Simulation summary

Compound  Space group  Theory  R(450 nm) [%]  R(550 nm) [%]  R(633 nm) [%]  R(650 nm) [%]
Mg<sub>2</sub>WRh<sub>5</sub>B<sub>2</sub>  P4/mbm, no. 127  DFT (r2SCAN)  50  46  47  48
Ba<sub>4</sub>CaB<sub>3</sub>N<sub>6</sub>  Im-3m, no. 229  DFT (r2SCAN)  12  9  11  12
MgHfNiPt  F-43m, no. 216  DFT (r2SCAN)  40  39  45  47
TiRhIn  P-62m  DFT (r2SCAN)  52  56  58  58
Ba<sub>2</sub>CaPd<sub>4</sub>Sn<sub>3</sub>  P-4m2, no. 115  DFT (r2SCAN)  40  45  55  56
La2Y2S3  C2/m  r2SCAN+rVV10  32  49  60  61
HfPdAs2  P4/nmm  DFT (r2SCAN)  52  53  62  64
TiNbFe<sub>2</sub>  P4/mmm, no. 123  DFT (r2SCAN)  51  52  52  52